DFT results

1. the gas-phase reaction Bi(SiH3)3 → Bi(SiH3)2 + SiH3: PBE0-D3(BJ) Bi-L bond length in the reactant (L = leaving ligand, bound through Si) 2.650 Å, total Mayer-Wiberg bond order to the leaving ligand 0.99, reciprocal of the compliance constant of the bond that breaks 125 N/m, sum of Bader atomic charges over the leaving ligand in the reactant 0.02 e, non-ZPE-corrected dissociation energy to fragments in their unrelaxed geometries 242 kJ mol⁻¹
2. gas-phase reaction BiMe2(SiH3) → BiMe2 + SiH3: PBE0-D3(BJ) Bi-L bond length in the reactant (L = leaving ligand, bound through Si) 2.654 Å, total Mayer-Wiberg bond order to the leaving ligand 0.99, reciprocal of the compliance constant of the bond that breaks 124 N/m, sum of Bader atomic charges over the leaving ligand in the reactant -0.06 e, non-ZPE-corrected dissociation energy to fragments in their unrelaxed geometries 236 kJ mol⁻¹